- Sc9Ga3O2 in P-3m1, no. 164, Al(Ga) (site 2 of 2), 1/6 substitution: hybrid DFT (HSE06) substitution energy E_sub 0.29 eV
- ZrTi2VS8 in P-1, no. 2, neutral Ti(i), calculated in a cell of 36 atoms: DFT (PBEsol) mean density of states in a window of roughly ±0.4 eV centred on E_F 0.474 states/eV per atom, spin polarization P close to the Fermi level 24.16 %, total spin moment m_s of the cell 4.231 μB, maximum spin magnetic moment on a single atom 1.090 μB
- YSc3Ni4(10-10) in R-3m, no. 166, 6.4 Å thick film: r2SCAN+rVV10 mean density of states in a window of roughly ±0.2 eV centred on E_F 0.777 states/eV per atom
- Cu7GaSi2(100) in I4/mmm, no. 139, 4.0 Å thick film: DFT (r2SCAN) mean NN distance 2.349 angstrom, z_max − z_min of the slab's atomic positions 6.355 angstrom, closest atom–atom distance 2.311 angstrom
- BaMg2Ge2(100) in I4/mmm, no. 139, 4.6 Å thick film: DFT-LDA mean density of states in a window of roughly ±0.2 eV centred on E_F 0.263 states/eV per atom
- Mg4La2PdAu in Amm2, no. 38, neutral N(i), calculated in a cell of 32 atoms: DFT (PBEsol) mean density of states in a window of roughly ±0.4 eV centred on E_F 0.598 states/eV per atom
- Zr4NiGa in I422, no. 97: v2-sregTM mean density of states in a window of roughly ±0.4 eV centred on E_F 1.087 states/eV per atom
- Ir2NiCu2Al5 in Amm2, (010) surface, 4.2 Å film: HISS vacuum work function 4.88 eV
- Cu4Zn3Al2(10-10) in P-3m1, no. 164, 14.3 Å thick film: hybrid DFT (HSE06) (remark: doubtful: the cells may differ in a second way, such as a distortion that only some of them made, so their differences needn't come from the stated change) vacuum work function 4.27 eV
- PtCoNiCu3 in Cm, no. 8: MACE-MPA-0 (machine-learned potential) bulk modulus K 169 GPa
- tetragonal SrCuO2, Ca(Sr), 1/8 substitution: TM mean density of states in a window of roughly ±0.4 eV centred on E_F 0.187 states/eV per atom
- Sc4GaC2Bi(11-20) in P-6m2, no. 187, 8.4 Å thick film: DFT (r2SCAN) vacuum work function 2.82 eV
- BaMg2AgZn(100) in I4mm, no. 107, 4.6 Å thick film: optB86b-vdW (remark: doubtful) mean density of states in a window of roughly ±0.2 eV centred on E_F 0.644 states/eV per atom
- RhPt2CuNi4 in I4/mmm, no. 139: LDA+SOC magnetic moment 0.04 μB/atom
- TaMo3Se6Te2 in P3m1, no. 156, Cl(Se) (site 1 of 6), 1/18 substitution: r2SCAN+rVV10 (remark: doubtful: the run may have ended in a false, metastable or unconverged electronic or spin state) mean density of states in a window of roughly ±0.4 eV centred on E_F 0.366 states/eV per atom, spin polarization P close to the Fermi level -2.69 %, total spin moment m_s of the cell 2.377 μB
- scheelite-type lutetium vanadate, Ca(Lu), 1/4 substitution: hybrid DFT (HSE06) (remark: doubtful: it includes the strain energy of another functional's geometry) substitution energy E_sub 4.64 eV